{"compound": "Ir2Pt6BeSi3", "space_group": "F-43m, cubic", "method": "DFT-r2SCAN", "D_calc [g/cm^3]": 15.49, "formation energy ΔEcp relative to the most competing phases [meV atom⁻¹]": 21, "cohesive energy [eV atom⁻¹]": 6.22, "DOS(EF) [per eV per atom]": 0.31}
{"compound": "BaCdO2", "space_group": "Pnma, orthorhombic", "system": "(001) surface plane", "method": "DFT-r2SCAN", "surface energy γ [J m⁻²]": 0.91}
{"compound": "Li2Sn2Te3", "space_group": "R-3m", "method": "r²SCANh", "electronic contribution to the dielectric constant": 14.26, "frequency of the softest optical mode at the Brillouin-zone center [cm-1]": -15, "maximum phonon frequency ω_max at Γ (with NAC) [cm-1]": 326}
{"compound": "Ag3Cu3Cd3Sb4S12", "space_group": "R3, rhombohedral", "system": "temperature: 300", "method": "DFT-r2SCAN", "r2SCAN Boltzmann-transport lattice thermal conductivity κl along the best-conducting direction at 300 K [W/m·K]": 0.99, "average LTC at 300 K excluding isotope scattering, from r2SCAN Boltzmann transport calculations [W/m·K]": 0.98, "4-phonon to total scattering rate ratio for heat-carrying modes (phonon BTE, r2SCAN, 300 K) [%]": 21.4, "mean free path above which phonons carry half of the heat at 300 K (Boltzmann transport, r²SCAN) [nm]": 57.0, "lattice contribution to the thermal conductivity along a at 300 K (Boltzmann transport, r2SCAN functional) [W/m·K]": 0.99, "r2SCAN lattice thermal conductivity κL in the b direction at 300 K from the phonon Boltzmann equation [W/m·K]": 0.99}
{"compound": "Li3MgNiO2F3", "space_group": "I4mm, tetragonal", "method": "harmonic phonons (r²SCAN, with PBEsol+U's Born charges)", "r2SCAN frequency of the lowest optical mode at Γ (negative values denote imaginary frequencies) [cm-1]": 137, "highest optical phonon frequency at the Gamma point calculated with r2SCAN without LO/TO splitting [cm-1]": 614, "softest cell-doubling zone-boundary phonon in r2SCAN (imaginary frequencies given as negative) [cm-1]": 61, "r2SCAN most negative phonon frequency (0 if no imaginary modes) [cm-1]": 0, "maximum phonon energy ħω_max (r²SCAN) [cm-1]": 674, "average phonon frequency ⟨ω⟩ calculated with r2SCAN [cm-1]": 338}
{"compound": "PbTaS3", "space_group": "Pnma", "method": "DFT-r2SCAN", "total magnetic moment per atom [μB per atom]": 0.00}
{"compound": "Ca2V3O8", "space_group": "C2/m, monoclinic", "method": "r²SCAN+U", "cell volume per atom [A^3/atom]": 12.0}
{"compound": "MoBO3", "space_group": "Cmcm, orthorhombic", "method": "r²SCAN+U", "Λ50 (r2SCAN+U phonon BTE, 300 K) [nm]": 70.6, "four-phonon contribution to the total scattering rate of heat-carrying phonons at 300 K (BTE, r2SCAN+U) [%]": 5.9}
{"compound": "NaYMgTeSe2", "space_group": "R3m", "method": "DFT-r2SCAN", "D_calc [g/cm^3]": 4.18, "formation energy ΔEcp relative to the most competing phases [meV atom⁻¹]": 37, "cohesive energy [eV atom⁻¹]": 4.03}
{"compound": "Zr3GeO8", "space_group": "I-42m, tetragonal", "method": "r²SCAN, without spin-orbit coupling, over all directions", "me* [mₑ]": 1.52}
{"compound": "beta-Ga2Se3", "space_group": "Cc, monoclinic", "method": "r²SCAN+rVV10", "ΔEf [eV atom⁻¹]": -0.69, "expt.": "Ga2Se3 (phase not stated): formation enthalpy = -406 kJ/mol, or -0.841 eV/atom (298 K, emf cell)"}
{"compound": "Si4C3", "space_group": "I213", "system": "(332) surface", "method": "DFT-r2SCAN", "remark": "may be polar", "surface energy γ [J m⁻²]": 2.27}
{"compound": "LiMoO2", "space_group": "P-1, triclinic", "method": "derived from AMSET without the carriers' screening of phonons (r²SCAN's bands fitted to HSE06's, with spin-orbit coupling), and from the phonons' Boltzmann equation (r²SCAN)", "peak n-type ZT at 900 K with the lattice thermal conductivity scaled from 300 K": 0.4}
{"compound": "Hf2Ir4InSn", "space_group": "P4/mmm, tetragonal", "method": "r²SCAN, with independent particles", "extinction coefficient κ of the film at a wavelength of 193 nm": 2.43, "optical constant n of the film at a wavelength of 193 nm": 1.81, "thickness giving an optical density (OD) of 3 at a wavelength of 193 nm [nm]": 44}
{"compound": "MgSc2Zr2N5", "space_group": "Immm, orthorhombic", "method": "DFT-r2SCAN", "K0 [GPa]": 223}
{"compound": "BaPbBiAsF4", "space_group": "P3m1, trigonal", "method": "HSE06 with spin-orbit coupling", "HSE06 k-linear spin-splitting coefficient at the CBM [eV Å]": 2.46, "overall weight of one spin axis in the CB-edge spin texture with the HSE06 hybrid functional [%]": 50, "HSE06 lowest direct band gap minus fundamental band gap, both including spin–orbit coupling [eV]": 0.00, "overall proportion of VBM spin polarization along one axis from HSE06 [%]": 50, "valence-band-edge valley splitting calculated with HSE06 [meV]": 0.000, "Rashba contribution to the spin texture at the conduction band edge (HSE06) [%]": 100}
{"compound": "HgPtTe2Cl2", "space_group": "P3121, trigonal", "method": "r²SCAN+rVV10", "K0 [GPa]": 27}
{"compound": "Al2Ti2TaNbO12", "space_group": "Pma2", "method": "DFT-r2SCAN", "D_calc [g/cm^3]": 5.49, "formation energy ΔEcp relative to the most competing phases [meV atom⁻¹]": 28, "cohesive energy [eV atom⁻¹]": 6.78}
{"compound": "ZrAuGa", "space_group": "F-43m", "system": "temperature: 900, bands: hse06, carriers: holes, doping: 19", "method": "r²SCAN's bands fitted to HSE06's (with spin-orbit coupling)", "Eg used (HSE06+SOC) [eV]": 0.79}
{"compound": "Ag2ZnSiTe4", "space_group": "I-42m", "method": "r²SCAN+rVV10", "modulus of rigidity [GPa]": 16, "Young's modulus (Y) [GPa]": 43}
{"compound": "Bi24V2O41", "space_group": "P222, orthorhombic", "method": "DFT-r2SCAN", "largest squared coupling factor of the longitudinal thickness mode [%]": 0.7, "highest longitudinal piezoelectric charge constant [pC/N]": 11.6, "maximum longitudinal piezoelectric stress coefficient [C/m2]": 0.51, "maximum e31,f [C/m2]": 1.25, "highest longitudinal piezoelectric g constant [mV m/N]": 26.2, "(e31,f²/ε)_max [GPa]": 2.9}
{"compound": "Ti2OTe2", "space_group": "I4/mmm, tetragonal", "system": "(001) surface plane", "method": "r²SCAN+D4", "ionization energy [eV]": 5.08}
{"compound": "LiCu3Ti2O6", "space_group": "P63/mcm, hexagonal", "method": "r²SCAN+U", "cell volume per atom [A^3/atom]": 11.1}
{"compound": "NbCd4", "space_group": "I4/mmm, tetragonal", "method": "DFT-r2SCAN", "D_calc [g/cm^3]": 9.00, "formation energy ΔEcp relative to the most competing phases [meV atom⁻¹]": 88, "cohesive energy [eV atom⁻¹]": 2.05, "DOS(EF) [per eV per atom]": 0.41}
{"compound": "Ba2PbTiO6", "space_group": "P4mm, tetragonal", "system": "(102) surface plane", "method": "DFT-r2SCAN", "remark": "may be polar", "surface energy γ [J m⁻²]": 1.06}
{"compound": "Ta3WS8", "space_group": "Imm2, orthorhombic", "method": "vdW-DF-cx", "ΔEf [eV atom⁻¹]": -1.07}
{"compound": "Ta3S2", "space_group": "Aem2", "method": "r²SCAN+rVV10", "T_vis (daylight, 10 nm thick film) [%]": 21, "negative of the ratio of the real to the imaginary part of the permittivity at 633 nm": 0.00, "reflectance R at λ = 633 nm [%]": 51, "reflectivity difference ΔR between polarisations at λ = 633 nm [points]": 7}
{"compound": "Cs2Rb2KTlCd2Ga2Se8", "space_group": "P21, monoclinic", "method": "DFT-r2SCAN", "K0 [GPa]": 17}
{"compound": "ordered KIn0.5Ga0.5Sn2", "space_group": "Cc, monoclinic", "system": "temperature: 600, carriers: holes, doping: 19", "method": "AMSET, without screening, in r²SCAN with spin-orbit coupling", "p-type Seebeck coefficient S (10¹⁹ cm⁻³, 600 K, AMSET) [uV/K]": 358}
{"compound": "ScAsTe3", "space_group": "C2/m, monoclinic", "system": "temperature: 300", "method": "r²SCAN+rVV10", "r2SCAN Boltzmann-transport lattice thermal conductivity κl along the best-conducting direction at 300 K [W/m·K]": 3.69, "average LTC at 300 K excluding isotope scattering, from r2SCAN Boltzmann transport calculations [W/m·K]": 1.87, "4-phonon to total scattering rate ratio for heat-carrying modes (phonon BTE, r2SCAN, 300 K) [%]": 9.9, "mean free path above which phonons carry half of the heat at 300 K (Boltzmann transport, r²SCAN) [nm]": 14.8, "lattice contribution to the thermal conductivity along a at 300 K (Boltzmann transport, r2SCAN functional) [W/m·K]": 0.78, "r2SCAN lattice thermal conductivity κL in the b direction at 300 K from the phonon Boltzmann equation [W/m·K]": 3.69}
{"compound": "chalcopyrite CuAlS2", "system": "temperature: 300", "method": "Boltzmann equation in r²SCAN", "κl,avg at T = 300 K (r²SCAN) [W/m·K]": 7, "minimum over directions of the lattice thermal conductivity κl at 300 K from r2SCAN Boltzmann transport [W/m·K]": 6.90, "κph anisotropy ratio (max/min, 300 K, r2SCAN-BTE)": 1.03, "r2SCAN BTE mode-averaged phonon linewidth normalized by frequency at 300 K [%]": 2.39, "wave-like tunneling fraction of the lattice thermal conductivity at 300 K from the Boltzmann transport equation with r2SCAN [%]": 1.81}
{"compound": "rutile (TiO2)", "system": "(100) surface plane", "method": "DFT-r2SCAN", "surface energy γ [J m⁻²]": 0.92, "expt.": "TiO2 (rutile, P42/mnm): mean surface energy = 2.2 J/m² (surface enthalpy)"}